DFT results

We ran PBE+D3(BJ) on the (001) face of argutite (GeO2) (film thickness 7.3 Å) and found that its ionization potential is 7.0 eV.
When antimony at the tellurium position (next to 3 Cd and 1 Mg) in ordered Mg0.5Cd0.5Te (space group P3m1) (1 out of 18) is calculated with HSEsol, the calculated widest gap in the density of states around EF is 1.364 eV and the maximum site-projected spin moment is 0.214 Bohr magnetons.
When tin at the indium position (site 1 of 2) in ScIn2Al3N6 (space group P3m1) (1 out of 6) is calculated with PBEsol, the lattice parameter a is 3.281 Å, the cell length c is 16.39 Å, the mean distance between the dopant and its 4 nearest neighbours is 2.058 Å and the relative change in volume per atom is -0.024 %.
When a neutral missing hafnium atom (site 1 of 2) in AlHf2VO8 (space group I-4) (relative to the pure elements, supercell of 24 atoms) is calculated with PBE, the E_form is 15.6 eV.
We ran PBE on the (11-20) face of hexagonal Li3P (space group P63/mmc) (film thickness 10.6 Å) and found that its average nearest-neighbour interatomic distance is 2.436 Å, its slab thickness between the outermost nuclei is 8.581 Å and its shortest interatomic distance is 2.337 Å.
We ran PBE on the (0001) surface of delta-Ni2Al3 (space group P-3m1) (14.8 Å film) and found that its surface energy σ is 1.7 J/m².
When the (100) surface of CoNi6 (space group C2/m) (5.0 Å film) is calculated with r²SCAN, the electron work function is 4.6 eV.
When the (110) face of MoOS (space group F-43m) (film thickness 7.8 Å) is calculated with PBE, the maximum site-projected spin moment is 0.908 Bohr magnetons.
When a free-standing 2D crystal of ordered InTe0.75S0.25 is calculated with PBE+D3(BJ) (remark: doubtful), the electron affinity χ is 3.7 eV.
We ran PBEsol on the (001) surface of rock-salt AgCl (space group Fm-3m) (10.9 Å film) and found that its average nearest-neighbour interatomic distance is 2.692 Å, its slab thickness between the outermost nuclei is 8.350 Å and its shortest interatomic distance is 2.665 Å.
We ran PBEsol on ScVSi4 (space group F222) and found that its calculated energy gap is 0.0 eV.
When ordered Mg1.5Cd0.5MnO3 (space group Cm) is calculated with PBEsol, the E_f is -1.9 eV atom⁻¹.